Calculated properties

1. Sr2Mn3As2O2 (I4/mmm), (100) surface, 7.8 Å film: r2SCAN meta-GGA DOS near E_F (about ±0.2 eV) 0.298 states/eV per atom, spin polarisation of the electronic states near the Fermi level 13.82 %, largest on-site spin moment 4.223 Bohr magnetons
2. RbSrSb(100) (P4/nmm, #129), t_film = 5.6 Å: HSEsol calculated direct band gap 1.279 eV
3. TaPtSe₃Te (Cm, #8), freestanding sheet, N = 3 layers: MS0 DOS near E_F (about ±0.2 eV) 0.528 states/eV per atom
4. Ca₃PtGa₃Sn₂ (P31m, #157), Zn at the Sn position (ZnSn), 1 out of 6: r2SCAN meta-GGA lattice constant a 7.260 Å, c lattice constant 4.380 Å, average of the 9 shortest interatomic distances from the doping site 2.990 Å, relative variation of the volume per atom -1.214 %
5. Rb₄OBr₂ (I4/mmm, #139): PBEsol+D3 (remark: doubtful: it includes the strain energy of another functional's geometry) formation energy from the elements -1.75 eV atom⁻¹
6. layered antiperovskite Li₇O₂Br₃, neutral O monovacancy (VO), supercell of 24 atoms: HSE06 hybrid DFT calculated largest energy gap near the Fermi level 3.510 eV, calculated HOMO-LUMO energy gap ΔE_HL 2.212 eV
7. Ca6Sc2N2Bi3Sb (C2): GAM formation energy from the elements -0.62 eV atom⁻¹
8. Ni₅Ga₂Sb (I4/mmm, #139): SevenNet-0 (machine-learned potential) VRH shear modulus G 36.54 GPa, modulus of elasticity (Hill average) 102.0 GPa, C11 214.3 GPa, C12 132.2 GPa, C13 147.9 GPa, C33 186.3 GPa
9. La₃PdSn₃Ge₂(10-10) (P-62m, #189), t_film = 19.8 Å: r2SCAN meta-GGA mean nearest-neighbor separation 2.920 Å, vertical distance between the film's topmost and bottommost nuclei 18.70 Å, shortest interatomic contact 2.701 Å
10. ordered Sn₀.₅Ge₂.₅N₄ (I-4, #82), neutral N monovacancy (VN) (next to 3 Ge), supercell of 28 atoms: N12 (remark: doubtful: the moment doesn't fit the electron count, so bands are partly filled on this k-mesh) cell spin magnetic moment 0.555 Bohr magnetons, largest on-site spin moment 0.112 Bohr magnetons
11. Rh₂Si(001) (Pnma, #62), t_film = 11.1 Å: r2SCAN meta-GGA mean nearest-neighbor separation 2.390 Å, vertical distance between the film's topmost and bottommost nuclei 9.803 Å, shortest interatomic contact 2.301 Å
12. Fe₃PtPd₂ (Pmmm, #47): HSE06 hybrid DFT magnetization M 1.81 μ_B/atom